{"compound": "diamond cubic Si", "space_group": "Fd-3m", "system": "Au on Si's site next to Bi on Si's site, charge -1, spin 1/2, about C1 symmetry, nucleus: Si with 3 Si at 2.32 Å and 1 Au at 2.35 Å, 4.13 Å from the atom with the most spin", "method": "DD-PBE0 on HSE06 geometries", "remark": "rough, as it's sensitive to the k-mesh; the isotropic part lacks core polarization", "isotropic ²⁹Si hyperfine coupling a [MHz]": 17.7, "axial ²⁹Si hyperfine coupling b (A∥ = a + 2b) [MHz]": 0.45}
{"compound": "gaseous MoO2(NH2)", "system": "name: amidodioxomolybdenum", "method": "G0W0@ωB97X-D3(BJ)//ωB97X-D3(BJ)", "remark": "not checked against measurements", "binding energy of occupied level 7 (counted from the highest, with levels of like energy grouped) [eV]": 13.4, "binding energy of occupied level 8 (counted from the highest, with levels of like energy grouped) [eV]": 13.7, "binding energy of occupied level 9 (counted from the highest, with levels of like energy grouped) [eV]": 14.0, "binding energy of occupied level 10 (counted from the highest, with levels of like energy grouped) [eV]": 15.5, "binding energy of occupied level 11 (counted from the highest, with levels of like energy grouped) [eV]": 17.7, "binding energy of occupied level 12 (counted from the highest, with levels of like energy grouped) [eV]": 27.2}
{"compound": "quartz (SiO2)", "space_group": "P3_221", "system": "Na–Sn complex (Na(i)–Sn(Si)), charge 0, spin 1/2, about C1 symmetry, nucleus: O with 1 Si at 1.59 Å, 1 Sn at 2.03 Å and 1 Na at 2.19 Å, 2.03 Å from the atom with the most spin", "method": "DFT-HSE06", "principal ¹⁷O hyperfine value (smallest in size) [MHz]": -18.8, "principal ¹⁷O hyperfine value (middle in size) [MHz]": -18.9, "principal ¹⁷O hyperfine value (largest in size) [MHz]": -31.9, "core-polarization part of the isotropic ¹⁷O hyperfine coupling [MHz]": 2.84}
{"compound": "perovskite BaTiO3 with 1 Y for Ba and 1 Al for Ti in 8 formula units", "system": "one quasi-random cell, stress-free, space group Cm, pseudocubic axes a ≤ b ≤ c", "method": "DFT (LDA)", "remark": "the same calculation in r2SCAN+rVV10 missed its lab check; the cell is polar, so this may be a frozen ferroelectric's response", "soft-mode frequency along a [cm-1]": 57, "soft-mode frequency along b [cm-1]": 57, "soft-mode frequency along c [cm-1]": 75, "soft-mode share of the ionic permittivity along a": 0.36, "soft-mode share of the ionic permittivity along b": 0.36, "soft-mode share of the ionic permittivity along c": 0.16}
{"compound": "rutile SnO2", "system": "vacancy–Ta complex (V(Sn)–Ta(Sn)), charge -2, spin 1/2, about C1 symmetry, nucleus: Ta with 6 O at 1.82 to 2.15 Å, part of the defect, 5.03 Å from the atom with the most spin", "method": "DD-PBE0 on HSE06 geometries", "remark": "transition-metal guests' couplings missed their lab check; the isotropic part lacks core polarization", "axial ¹⁸¹Ta hyperfine coupling b (A∥ = a + 2b) [MHz]": 0.08}
{"compound": "m-HfO2(001) on a-SiO2", "system": "interstitial H (charge -1; 4.7 Å into the amorphous SiO2 from the interface; nearest its centre are H at 0.0 Å, Si at 1.5 Å and O at 2.2 Å) in a stack", "method": "PBEsol on HSE06 geometries", "remark": "atoms' shifts narrowly missed their lab check; one small model of the interface", "initial-state Si 2p binding-energy shift caused by the defect (one atom 1.5 Å from the defect's centre) [eV]": -1.87, "initial-state O 1s binding-energy shift caused by the defect (one atom 2.2 Å from the defect's centre) [eV]": -2.35, "initial-state O 1s binding-energy shift caused by the defect (one atom 2.3 Å from the defect's centre) [eV]": -2.31, "initial-state O 1s binding-energy shift caused by the defect (one atom 2.6 Å from the defect's centre) [eV]": -0.56, "initial-state O 1s binding-energy shift caused by the defect (one atom 2.7 Å from the defect's centre) [eV]": -0.52, "initial-state O 1s binding-energy shift caused by the defect (one atom 2.8 Å from the defect's centre, the lower in value of 2 sorts there) [eV]": -1.67}
{"compound": "monoclinic As2Se3", "system": "Li replacing As, 4e Wyckoff site, 3 Se neighbours, mean distance 2.42 Å", "method": "DFT-HSE06", "transition level above valence band (+2/0) [eV]": 0.54, "transition level below conduction band (+2/0) [eV]": 1.50, "transition level above valence band (0/-2) [eV]": 1.23, "transition level below conduction band (0/-2) [eV]": 0.80}
{"compound": "amorphous In-Zn mixed oxide with a molar In-to-Zn ratio of 1:2", "system": "O atom (bonded to 4 Zn; 3.03 Å from the defect) at interstitial H (charge -1; as a hydroxyl; nearest metals Zn at 2.2 Å, Zn at 2.5 Å, Zn at 2.6 Å, In at 2.8 Å and In at 2.9 Å)", "method": "DFT-r2SCAN", "remark": "not checked against measurements; a learned potential made the glass; it may ionize in a larger cell; metals trap two of the electrons, and in HSE06 such forms are almost never as stable as charge +1; without the cell's charged background, about 0.2 eV higher per unit of positive charge; with the core hole its sign may differ", "initial-state O 1s binding-energy shift (relative to its element's mean in the defect-free film) [eV]": -0.24, "initial-state O 1s binding-energy shift (relative to the same atom without the defect) [eV]": -0.14}
{"compound": "amorphous mixed oxide of indium, gallium and zinc in the atomic proportions 2:1:2", "system": "O atom (bonded to 3 In and 1 Zn; 2.62 Å from the defect) at an O vacancy holding one H (charge -1; as H on metal; the missing O was bonded to 3 In and 1 Zn; nearest metals In at 1.8 Å, In at 2.2 Å, Zn at 2.2 Å, In at 2.3 Å and Zn at 3.7 Å)", "method": "DFT-r2SCAN", "remark": "such values missed their lab check; a learned potential made the glass; it may ionize in a larger cell; metals trap two of the electrons, and in HSE06 such forms are almost never as stable as charge +1", "quadrupole coupling C_Q of ¹⁷O [MHz]": -1.99, "field-gradient asymmetry η": 0.65}
{"compound": "GaN", "system": "S–Li complex (S(N)–Li(Ga)), spin state with total moment 1 μB for defect charge 0 and 0 μB for defect charge -1", "method": "HISS", "mass-weighted displacement ΔQ between the charge states (0/-1) [amu^½ Å]": 1.91, "largest displacement of an atom between the charge states (0/-1) [Å]": 0.18}
{"compound": "*HCOO → *HCO + *O over Pt(111)", "method": "rev-vdW-DF2", "remark": "not checked against measurements", "reaction energy (each species adsorbed separately) [eV]": 0.76}
{"compound": "aqueous cleavage of the Sn-O bond of Sn(OH)3-OZn(OH)(H2O)2 (a cluster model of an oxide of In, Ga, Zn or Sn, such as IGZO or ITO) by H3PO4", "system": "3 additional explicit H₂O, etchant at 1 mol L⁻¹, path starting with binding of the new group at the metal center", "method": "ωB97M-V/C-PCM//B3LYP-D4", "remark": "this method missed its lab check; in ωB97M-V/SMD it lies below a neighboring minimum, so is no barrier from that side; includes the metal's uptake of water; the metal may hold too few waters; forms with a further bridge, which can be much lower, were left out", "Gibbs energy of the second transition state relative to the separated reactants (H transfer, 25 °C) [kJ/mol]": -144.8}
{"compound": "amorphous form of Ga2O3", "system": "Ga atom (bonded to 4 O; to 5 O without the defect; 3.62 Å from the defect) at interstitial H (charge -1; as H on metal; nearest metals Ga at 1.6 Å, Ga at 1.8 Å, Ga at 3.3 Å, Ga at 3.3 Å and Ga at 3.4 Å)", "method": "DFT-r2SCAN", "remark": "not checked against measurements; a learned potential made the glass; usually not the lowest form at this charge; without the cell's charged background, about 0.2 eV higher per unit of positive charge; with the core hole its sign may differ", "initial-state Ga 1s binding-energy shift (relative to its element's mean in the defect-free film) [eV]": -0.36, "initial-state Ga 1s binding-energy shift (relative to the same atom without the defect) [eV]": 0.00}
{"compound": "the aqueous conversion of [Fe(C2H4NO2)2(H2O)2] (octahedral, quintet, ligand bound by 2 amine N and 2 carboxyl O) to [Fe(C2H4NO2)2(H2O)3] (octahedral, quintet, ligand bound by 2 amine N and 1 carboxyl O)", "system": "balanced by liquid water; ligand, in any protonation state: glycinate", "method": "ωB97M-V/SMD//B3LYP-D4 with no outer waters", "remark": "not checked against measurements", "standard Gibbs energy change at 25 °C [kJ/mol]": 27.1}
{"compound": "amorphous In-Ga mixed oxide with a molar In-to-Ga ratio of 1:2", "system": "O atom (bonded to 3 Ga; 3.36 Å from the defect) at interstitial H (charge -1; as a hydroxyl; nearest metals Ga at 2.4 Å, Ga at 2.5 Å, Ga at 2.7 Å, Ga at 2.8 Å and In at 3.2 Å)", "method": "DFT-r2SCAN", "remark": "not checked against measurements; a learned potential made the glass; it may ionize in a larger cell; metals trap two of the electrons, and in HSE06 such forms are almost never as stable as charge +1; without the cell's charged background, about 0.2 eV higher per unit of positive charge; with the core hole its sign may differ", "initial-state O 1s binding-energy shift (relative to its element's mean in the defect-free film) [eV]": -0.03, "initial-state O 1s binding-energy shift (relative to the same atom without the defect) [eV]": -0.25}
{"compound": "reaction HfCpN* + H* → HfN* + CpH* on Hf/N-terminated HfN(100)", "method": "r²SCAN+rVV10//rev-vdW-DF2", "remark": "this method puts whole depositions too far uphill", "reaction energy (each species adsorbed separately) [eV]": 1.21}
{"compound": "trigonal Ta2N", "space_group": "P-31m", "system": "vacancy-assisted Ge migration, at a Ta lattice site with a paired Ta vacancy, rich limits bounded by the pure elements or by spontaneously forming vacancies, no competing compounds included", "method": "optB86b-vdW on r²SCAN geometries", "remark": "the same calculation in r2SCAN missed its lab check; diffusion in real samples may be far faster", "activation energy of diffusion with equilibrium vacancies (Ta-rich) [eV]": 5.37, "activation energy of diffusion with equilibrium vacancies (N-rich) [eV]": 3.83}
{"compound": "antipolar Pbca phase of Hf0.5Zr0.5O2 with Sr and W substituted on 6.25% and 6.25% of the cation sites, respectively", "system": "unstressed, disorder represented by a single Hf14Zr14Sr2W2O64 quasirandom cell", "method": "r²SCAN+rVV10", "volume per cation site [Å³]": 33.71}
{"compound": "homogeneous gas-phase protolytic reaction between YCl3 and HCOOH producing Y(HCOO)Cl2 and HCl", "method": "r²SCAN-D4//ωB97X-D3(BJ)", "remark": "the same calculation in ωB97M-V missed its lab check on activation energies; the saddle lies below the separated products", "activation enthalpy at 298 K (from separated reactants, singlet path) [kJ/mol]": -87.9}
{"compound": "acid-assisted (H3O⁺) Si–N bond breaking by H2O at SiF2-NH in the Si3N4 model ring SiF2NH(SiH2NH)3 in aqueous medium", "system": "associative pathway, 3 additional explicit waters, etchant concentration 1 mol/L", "method": "ωB97M-V/SMD//B3LYP-D4", "remark": "this method missed its lab check; in ωB97M-V/SMD it lies below a neighboring minimum, so is no barrier from that side", "Gibbs energy of the second transition state relative to the separated reactants (H transfer, 25 °C) [kJ/mol]": 18.4}
{"compound": "clean β-Si3N4(10-10) surface", "system": "C atom (in a molecule with no bond to the surface; bonded to 3 H and Ga; C-Ga 1.92 Å) of intact adsorbed GaMe3, θ = 0.76 nm⁻²", "method": "r²SCAN on r²SCAN+rVV10 geometries", "remark": "partly dissociated, with a bond stretched by over 18%; at best metastable, as a reacted form is lower; less sure, as electrons probably drifted into a level that the hole pulls down; a charge-transfer final state, so the main line may lie higher", "Bader charge of C (with the core hole, counting its charge) [e]": -1.24, "adsorbate's gain of Bader electrons with the core hole (which overstates the charge transfer)": 0.44}
{"compound": "hexagonal TaN", "space_group": "P-62m", "system": "Re at an interstitial site", "method": "RPBE on r²SCAN geometries", "remark": "not checked against measurements; may not be converged with the cell's size", "solution energy (against bulk Re) [eV]": 8.85}
{"compound": "PtCl2(CO)2 adsorbed on Si-terminated PtSi(011) (b < a < c) precovered with 5.7 I nm⁻²", "system": "1.58 nm² surface supercell", "method": "r²SCAN+rVV10//rev-vdW-DF2", "remark": "the same calculation in rev-vdW-DF2 missed its lab check on clean surfaces; the surface itself rearranges; it may split as it lands; a pose with a barely broken bond is lower; an adsorbed state may be short-lived; the clean surface was searched harder than the layer; it binds differently on the clean surface", "change in adsorption energy from the clean surface (positive if weaker) [eV]": 1.41}
{"compound": "reaction Ru(C6H6)(tmm)* → Ru(cyclo[CCHCHCHCHCH])(tmm)* + H* on Ru(0001) precovered with 7.5 CO per nm²", "system": "1.59 nm² cell, tmm: trimethylenemethane", "method": "harmonic transition-state theory on r²SCAN+rVV10//rev-vdW-DF2", "remark": "the same calculation in rev-vdW-DF2 missed its lab check on clean surfaces' barriers; any barrier to entering the layer is left out; may be too fast, as any rise to the separated fragments isn't counted", "log10 of the reaction probability per collision from the gas (300 °C, if the layer doesn't block it)": 0.0}